When a Si dangling bond (backed by three Si, a centre of the Pb family) near the interface of SiO₂/Si₀.₇₅Ge₀.₂₅(110) strained to Si (0.7 Å into the Si0.75Ge0.25 from interface 2, total charge +1, reaction: Si-H → bare Si + H in a nearby bond) is calculated with HSE (remark: one path at one site in one model; may include a change elsewhere in the stack; this method missed its lab check), the energy of the transition state relative to the neutral passivated site alone and a hole at the valence edge of Si0.75Ge0.25 is 2.56 eV and the energy of the final state relative to the neutral passivated site alone and a hole at the valence edge of Si0.75Ge0.25 is 1.88 eV.